Computed values

| compound | symmetry | case | theory | remark | E_f [eV per atom] | observed |
|---|---|---|---|---|---|---|
| ReW2S3Se3 | - | 2D slab | rVV10 | doubtful: it includes the strain energy of another functional's geometry | -0.4 | - |
| CaCuOS | Pmmm | - | DFT (PBE) | - | -1.2 | - |
| Li2TaNbO6 | C2 | - | DFT-LDA | - | -2.9 | - |
| HfTaSiGe | Pmmm | - | DFT (PBE) | - | -0.3 | - |
| AlSc4N5 | R-3m | - | DFT (PBE) | - | -1.7 | - |
| Hg3S2Se | I-4m2 | - | SCAN | - | -0.2 | - |
| ZnTe (zinc telluride) | R3m | - | r²SCAN+D3(BJ) | doubtful: it includes the strain energy of another functional's geometry | -0.5 | ZnTe (zincblende (B3), F-43m): formation enthalpy = -120 kJ/mol (298 K) |
| CdIn2SiO4 | P-3m1 | - | r²SCAN+rVV10 | - | -1.3 | - |
| Hf3SnS8 | P-4m2 | - | MACE-MPA-0 (machine-learned potential) | - | -1.0 | - |
| SnSi11 | Cm | - | PET-MAD-S 1.6 (machine-learned potential) | - | 0.1 | - |
| HgGeSeTe | P4/mmm | - | DFT (PBEsol) | - | -0.1 | - |
| Mg4As2Se | P-6m2 | - | revTPSS | doubtful: it includes the strain energy of another functional's geometry | -0.6 | - |